Simulation summary

MgO6RhSr2 in #148, Eu on the Sr site (EuSr), on 1 of 6 sublattice sites / MACE-MPA-0 (machine-learned potential) (remark: not the ground state) / energy of substitution: -1.06 eV